Within r2SCAN, antipolar orthorhombic (Pbca) HfO2 with Ba on 3.12% of the cation sites and compensating vacancies on 1.56% of the O sites (clamped to the polar phase's (001) plane at +1% biaxial strain, in its own lowest orientation, one quasi-random Hf31BaO63 cell) (remark: not checked against measurements) is found to have a calculated Eg (counting any defect levels) of 4.7 eV.
Within ωB97M-V/SMD//B3LYP-D4 with 12 explicit outer waters, aqueous [Ni(C2H7NO)(H2O)4]²⁺ (octahedral, triplet, ligand bound by 1 alcohol OH and 1 amine N, protonated at coordinated alcohol O; ligand, in any protonation state: ethanolamine) is found to have a total intrinsic atomic orbital (IAO) charge on the outer waters of 0.46 e.